Simulation summary

DFT (r2SCAN) gives a (102)-oriented surface of Y-Ru-Ir compound Y$_{2}$RuIr in #123 a surface energy per unit area of 1.70 J m⁻².
DFT (r2SCAN) predicts that Pd<sub>3</sub>CeS<sub>4</sub> in #223 has an atomic volume of 19.0 Å³/atom.
DFT (r2SCAN) predicts that a (101)-oriented surface of zirconium rhodium arsenide (ZrRhAs) in #62 has a surface energy per unit area of 1.82 J m⁻².
DFT (r2SCAN) predicts that TlV4Se6S2 in Cm has an atomic volume of 24.8 Å³/atom.